DFT results

tetragonal ThOs₂Si₂ in I4/mmm, gold substituting for osmium, 1-in-10 replacement by PBEsol → substitution energy 0.5 eV
hexagonal SrCuSb in P6₃/mmc, tin substituting for antimony, 1-in-8 replacement by TPSS (remark: doubtful: it includes the strain energy of another functional's geometry) → substitution energy 0.8 eV
β-zirconium nitride chloride, bromine substituting for chlorine, 1-in-8 replacement by MACE-MPA-0+D3(BJ) (machine-learned potential) → substitution energy 0.4 eV
monoclinic In₄Al₄As₇Sb in Pm, selenium substituting for arsenic (site 6 of 7), 1-in-14 replacement by SevenNet-l3i5 (machine-learned potential) → substitution energy -0.4 eV
trigonal TaNbCN in P3m1, phosphorus substituting for carbon (next to 6 Ta), 1-in-8 replacement by PW91 (remark: doubtful: it includes the strain energy of another functional's geometry) → substitution energy 2.7 eV
WMoSe4 in P-6m2, Cr substituting for W, under +2.4% of biaxial strain in the (0001) plane, 1 in 4 by PBE (remark: doubtful: it includes the strain energy of another functional's geometry) → substitution energy 0.5 eV
tetragonal Hf₂TiN₃ in I4/mmm, zirconium substituting for hafnium, 1-in-10 replacement by SevenNet-l3i5 (machine-learned potential) → substitution energy 0.3 eV
tetragonal In₃GaP₂As₂ in P-4m2, tin substituting for gallium, 1-in-4 replacement by MACE-MPA-0 (machine-learned potential) → substitution energy 0.9 eV
rhombohedral PbSnSSe in R3m, antimony substituting for lead, 1-in-7 replacement by vdW-DF2 (remark: doubtful: it includes the strain energy of another functional's geometry) → substitution energy 1.8 eV
In3GaTeSe3 in P3m1, I substituting for Se (site 1 of 3), 1 in 12 by PET-OMat-S+D3(BJ) (machine-learned potential) → substitution energy 0.3 eV
rhombohedral magnesium tin nitride in R3m, oxygen substituting for nitrogen (next to 3 Mg and 1 Sn), 1-in-14 replacement by PBEsol → substitution energy -3.5 eV
TaSiC2 in P3m1, As substituting for C (site 3 of 6), 1 in 18 by PET-OMAD-S (machine-learned potential) → substitution energy 1.5 eV
hexagonal molybdenum mononitride in P6₃/mmc, bismuth substituting for molybdenum (site 2 of 2), 1-in-16 replacement by PBE → substitution energy 5.2 eV
Ge4S2SeTe in Pm, Bi substituting for Te, 1 in 4 by SevenNet-l3i5 (machine-learned potential) (remark: doubtful: it includes the strain energy of another functional's geometry) → substitution energy 1.0 eV
Ti3WAl8 in Amm2, V substituting for Ti (site 2 of 3), 1 in 9 by PBE (remark: doubtful: it includes the strain energy of another functional's geometry) → substitution energy 0.7 eV
Mo2SSe2Te in P3m1, Sb substituting for Te, 1 in 4 by MACE-MPA-0+D3(BJ) (machine-learned potential) → substitution energy 0.5 eV